First-principles data

monoclinic ordered In0.75Ga0.25Se0.75S0.25 (No. 8) was studied in rev-vdW-DF2, where its hole effective mass (harmonic mean over directions) equals 0.138 m₀. rhombohedral NaScTe2 (No. 166) was studied in TASK, where its hole effective mass (harmonic mean over directions) equals 0.325 m₀. Within LDA, monoclinic Al2ZnSnN4 (No. 6) is found to have a hole effective mass (harmonic mean over directions) of 0.564 m₀. Within r2SCAN, orthorhombic NaLi2AgI4 (No. 39) is found to have a hole effective mass (harmonic mean over directions) of 1.167 m₀ and a ΔE vs. I-42m order of -1.139 meV/atom. Within rev-vdW-DF2, monoclinic S (No. 14) (-1.2% uniaxial strain along [001]) is found to have a hole effective mass (harmonic mean over directions) of 1.155 m₀, a total energy per atom referenced to zero strain of 0.191 meV/atom and a uniaxial tensile stress (negative in compression) of -0.141 GPa. GeBr4 (I-42m) (at 4.5 GPa) was studied in r2SCAN+D3(BJ) (remark: doubtful), where its hole effective mass (harmonic mean over directions) equals 0.733 m₀. orthorhombic V2MoO8 (No. 35) (-1.5% uniaxial strain along [100]) was studied in PBEsol, where its hole effective mass (harmonic mean over directions) equals 1.995 m₀, its total energy per atom referenced to zero strain equals 1.884 meV/atom and its uniaxial tensile stress (negative in compression) equals -3.042 GPa. monoclinic C3H9ClSi (No. 11) was studied in SG4 (remark: doubtful), where its hole effective mass (harmonic mean over directions) equals 2.183 m₀. tetragonal PbO2 (No. 87) was studied in r2SCAN (remark: doubtful), where its hole effective mass (harmonic mean over directions) equals 5.337 m₀. ScBr2I (C2/m) (-2.4% biaxial strain in the (001) plane) was studied in rev-vdW-DF2, where its hole effective mass (harmonic mean over directions) equals 0.698 m₀, its total energy per atom referenced to zero strain equals 6.148 meV/atom and its average of the two in-plane principal stresses (tension taken as positive) equals -1.229 GPa. Within vdW-DF3-opt2, rhombohedral MgAl2S4 (No. 166) is found to have a hole effective mass (harmonic mean over directions) of 0.919 m₀. fergusonite LaNbO4 (+1.5% shear strain between [100] and [010]) was studied in r2SCAN+D3(BJ)-ATM+SOC, where its hole effective mass (harmonic mean over directions) equals 1.841 m₀. monoclinic Al3Ga3S6TeSe2 (No. 8) (+1% biaxial strain in the (001) plane) was studied in PBEsol, where its hole effective mass (harmonic mean over directions) equals 0.748 m₀, its total energy per atom referenced to zero strain equals 0.908 meV/atom and its average of the two in-plane principal stresses (tension taken as positive) equals 0.737 GPa. Within TASK, rhombohedral LiMgSeH (No. 166) is found to have a hole effective mass (harmonic mean over directions) of 0.859 m₀. Within PBEsol+D3(BJ), hexagonal ordered In0.25Al0.75Se (No. 186) is found to have a hole effective mass (harmonic mean over directions) of 0.354 m₀. tetragonal Rb2MgH4 (No. 139) was studied in HSE06 (remark: doubtful), where its hole effective mass (harmonic mean over directions) equals 1.426 m₀.